Calculated properties

monoclinic Cd2ZnSeTe2 [Cm, No. 8], Br_Se, 1/6 substitution; r2SCAN; unit cell dimension a 7.671 Å; lattice constant b 13.55 Å; unit-cell edge length c 7.178 Å; average nearest-neighbor distance at the 4-coordinate dopant site 2.807 Å; relative change in volume per atom 1.569 %
Al2Ga4N2P3As [P1]; PBEsol; volume per atom 17.1 Å³/atom
Y2LuScO6 [P-6m2], neutral O vacancy (next to 3 Sc), 30-atom cell; PBEsol; calculated widest DOS gap near the Fermi level E_F 1.575 eV; calculated gap between the highest occupied and lowest unoccupied levels 0.775 eV
hexagonal Bi [P6_3/mmc, No. 194], neutral Bi_i, 32-atom cell, μ_i = μ_i(pure element); SG4 (remark: doubtful: it includes the strain energy of another functional's geometry); defect formation enthalpy ΔH_f 0.22 eV
InSnBi, (100) thin film, approximately 9 Å thick, with Tl on the outermost In sites; PBEsol; density of states N(E) averaged over approximately E_F ± 0.2 eV 0.547 states/eV per atom
Zn6S5Se [P31m], (10-10) surface, 17.2 Å film; r2SCAN; calculated electronic band gap 2.83 eV
PdNi7Ge4 [Pm], Cu substituting for Ni (site 2 of 7), 1 in 14; PET-OMat-S (machine-learned potential); substitution energy 0.56 eV
monoclinic Li2In2SiS6 [Cc, No. 9], neutral V_In (site 2 of 2), 44-atom cell, μ_i = μ_i(pure element); r²SCAN+D4 (remark: doubtful: it includes the strain energy of another functional's geometry); defect formation enthalpy ΔH_f 4.75 eV
trigonal FrAu3Se2 [P-3m1, No. 164], Mg_Au, 1/18 substitution; r2SCAN (remark: doubtful: the k-mesh, or the interpolation on it, may be too coarse); unit-cell edge length c 5.482 Å; average nearest-neighbor distance at the 2-coordinate dopant site 2.531 Å; relative change in volume per atom -0.357 %
tetragonal MgZnGaAl2 [I4mm, No. 107], In_Mg, 1/5 substitution; mBEEF; density of states N(E) averaged over approximately E_F ± 0.4 eV 0.225 states/eV per atom
ZrTi2VSi8 [Amm2]; r²SCAN+rVV10+SOC; density of states N(E) averaged over approximately E_F ± 0.4 eV 0.363 states/eV per atom
(10-10) hexagonal ScZnIn surface [P-62m, No. 189], film thickness 19.7 Å; HSE06 (remark: doubtful: it includes the strain energy of another functional's geometry); surface formation energy 1.15 J m⁻²
trigonal Ga4Al4Te3Se5 [P3m1, No. 156], P_Se (site 2 of 5), 1/20 substitution; rVV10; substitution energy 1.23 eV
orthorhombic SnSi11 [C222, No. 21], neutral Sn_Si (site 2 of 5), supercell of 48 atoms; r²SCAN0; calculated widest DOS gap near the Fermi level E_F 1.769 eV; calculated gap between the highest occupied and lowest unoccupied levels 1.769 eV
(0 0 1) CdGeO3 perovskite surface, film thickness 10.5 Å; r2SCAN; surface formation energy 1.07 J m⁻²
Al3PAsSb [C222], neutral P-on-As antisite, 72-atom cell; HSE06; calculated widest DOS gap near the Fermi level E_F 1.602 eV; calculated gap between the highest occupied and lowest unoccupied levels 1.602 eV
TaW4Mo4 [I4/mmm], (100) surface, 14.2 Å film; PBEsol; surface formation energy 3.98 J m⁻²
(10-10) trigonal AlGeO3 surface [P-31m, No. 162], film thickness 8.4 Å; HSE06; mean nearest-neighbour distance 1.787 Å; slab thickness between the outermost nuclei 7.162 Å; smallest interatomic separation 1.766 Å
CdCoOS, (100) thin film, with a thickness of about 11 Å, orientation given in the ordered crystal's own axes; PBEsol; work function 4.66 eV
monoclinic BaMgSiS4 [P2_1/m, No. 11], Sb_Mg, 1/4 substitution; r2SCAN; total spin moment per cell 1 μB; maximum site-projected spin moment 0.360 μB
orthorhombic TiWCoPt [Pmmm, No. 47]; HSE06; density of states N(E) averaged over approximately E_F ± 0.4 eV 0.630 states/eV per atom
hexagonal Ti2ZnN [P6_3/mmc, No. 194], Ta_Ti, 1/16 substitution; HSE06; density of states N(E) averaged over approximately E_F ± 0.4 eV 0.364 states/eV per atom
monoclinic Sr2CaNi7B2 [C2/m, No. 12], Cu_Ni (6-fold site), 1/21 substitution; HSE06; density of states N(E) averaged over approximately E_F ± 0.4 eV 0.246 states/eV per atom
trigonal In3AlAs2Sb2 [P3m1, No. 156], Se_Sb (site 2 of 2), 1/8 substitution; r²SCAN+D3(BJ)+SOC (remark: doubtful); substitution energy -0.39 eV